Computed values

formula; space group; system; functional; result
AuGeP2; I-42d; (110) surface, 5.9 Å film; HSE06 hybrid DFT; work function 5.2 eV
monoclinic calcium iridium boride (Ca3Ir2B); C2/c; neutral calcium-site vacancy (V_Ca) (3-fold site), calculated in a cell of 24 atoms; r2SCAN meta-GGA; "mean outward shift of the defect site's first shell of neighbours 0.279 Å; largest shift of a host atom 1.050 Å"
cubic uranium trisilicide (USi3); Pm-3m; uranium-site lutetium (Lu_U), substitution level 1/8; LDA+SOC; density of states within about 0.4 eV of the Fermi level 0.805 states/eV per atom
monoclinic titanium molybdenum nitride (Ti3MoN2); C2/m; (110) slab, 11.3 Å thick; HSEsol; work function 3.3 eV
hexagonal calcium zinc silicide (CaZnSi); P63/mmc; -; DFT (PBEsol); density of states within about 0.2 eV of the Fermi level 0.239 states/eV per atom
tetragonal PtAu intermetallic; P4/nmm; neutral platinum-site vacancy (V_Pt), calculated in a cell of 36 atoms; r2SCAN meta-GGA; density of states within about 0.4 eV of the Fermi level 0.790 states/eV per atom
rhombohedral InSbO3; R3m; antimony-site lead (Pb_Sb), substitution level 1/7; r2SCAN meta-GGA; substitution energy 2.0 eV
orthorhombic ordered Sn0.375Ge0.25Si0.375; Pmm2; neutral germanium on the tin site (Ge_Sn) (site 2 of 3), calculated in a cell of 32 atoms; WC; calculated gap between filled and empty levels 0.000 eV